Computed values

compound & case & method & remark & result \\
\hline
gaseous CoCl2(OMe2) & name: dichloro(dimethyl ether)cobalt & G0W0@ωB97X-D3(BJ)//ωB97X-D3(BJ) & not checked against measurements & electron binding energy of occupied level 31, numbered downward from the highest with degenerate levels taken together 24.0 eV; electron binding energy of occupied level 32, numbered downward from the highest with degenerate levels taken together 24.2 eV; electron binding energy of occupied level 33, numbered downward from the highest with degenerate levels taken together 24.4 eV; electron binding energy of occupied level 34, numbered downward from the highest with degenerate levels taken together 33.7 eV \\
gaseous NiCl2(cod) & name: dichloro(1,5-cyclooctadiene)nickel & G0W0@ωB97X-D3(BJ)//ωB97X-D3(BJ) & not checked against measurements & electron binding energy of occupied level 31, numbered downward from the highest with degenerate levels taken together 15.6 eV; electron binding energy of occupied level 32, numbered downward from the highest with degenerate levels taken together 15.7 eV; electron binding energy of occupied level 33, numbered downward from the highest with degenerate levels taken together 16.5 eV; electron binding energy of occupied level 34, numbered downward from the highest with degenerate levels taken together 17.4 eV; electron binding energy of occupied level 35, numbered downward from the highest with degenerate levels taken together 18.3 eV; electron binding energy of occupied level 36, numbered downward from the highest with degenerate levels taken together 19.1 eV \\
gaseous Cu(nacnac)(SMe2) & name: (dimethyl sulfide)(N,N'-dimethyl-2,4-pentanediiminato)copper & G0W0@ωB97X-D3(BJ)//ωB97X-D3(BJ) & not checked against measurements & electron binding energy of occupied level 31, numbered downward from the highest with degenerate levels taken together 23.6 eV; electron binding energy of occupied level 32, numbered downward from the highest with degenerate levels taken together 25.6 eV; electron binding energy of occupied level 33, numbered downward from the highest with degenerate levels taken together 27.2 eV \\
gaseous CoFCl(tmeda) & name: chlorofluoro(tetramethylethylenediamine)cobalt & G0W0@ωB97X-D3(BJ)//ωB97X-D3(BJ) & not checked against measurements & electron binding energy of occupied level 31, numbered downward from the highest with degenerate levels taken together 14.9 eV; electron binding energy of occupied level 32, numbered downward from the highest with degenerate levels taken together 15.0 eV; electron binding energy of occupied level 33, numbered downward from the highest with degenerate levels taken together 16.0 eV; electron binding energy of occupied level 34, numbered downward from the highest with degenerate levels taken together 16.5 eV; electron binding energy of occupied level 35, numbered downward from the highest with degenerate levels taken together 16.5 eV; electron binding energy of occupied level 36, numbered downward from the highest with degenerate levels taken together 17.0 eV \\